WC predicts that cubic gadolinium monobismuthide in Fm-3m has a net magnetization of 3.49 μ_B/atom. r2SCAN meta-GGA predicts that rhombohedral Cu$_{2}$Ni$_{3}$Ru$_{2}$(11-20) in R-3m (thickness t = 5.2 Å) has a net magnetization of 0.32 μ_B/atom. r2SCAN+D3(BJ)-ATM gives cubic OsRb$_{2}$F$_{6}$(110) in Fm-3m (thickness t = 12.2 Å) a net magnetization of 0.22 μ_B/atom. DFT (PBEsol) gives tetragonal Pd$_{8}$Ru in I4/mmm a net magnetization of 0.37 μ_B/atom. SCAN+rVV10 predicts that Cr2Fe in Fmmm has a net magnetization of 0.68 μ_B/atom. r2SCAN+rVV10 predicts that the (11-20) surface of Co2Pt2Ni3 in R-3m (5.2 Å film) has a net magnetization of 1.04 μ_B/atom. DFT (PBEsol) predicts that a (100)-oriented film of Ni$_{7}$Pd$_{5}$ (approximately 12 Å in thickness, {10-12}-oriented in the parent hexagonal frame, platinum in place of the outermost palladium) has a net magnetization of 0.57 μ_B/atom. r2SCAN meta-GGA gives cubic Cr$_{3}$NbC$_{4}$ in Pm-3m a net magnetization of 0.82 μ_B/atom. optPBE-vdW gives tetragonal Pd$_{4}$Fe(110) in I4/m (thickness t = 8.6 Å) a net magnetization of 0.90 μ_B/atom. AM05 gives the (110) surface of Co2NiAg in P4mm (3.7 Å film) a net magnetization of 1.07 μ_B/atom. DFT-LDA predicts that orthorhombic CoMgAs(110) in Pnma (thickness t = 10.1 Å) has a net magnetization of 0.07 μ_B/atom. HSE06 hybrid DFT predicts that tetragonal AuNi(001) in P4/nmm (thickness t = 13.9 Å) has a net magnetization of 0.38 μ_B/atom.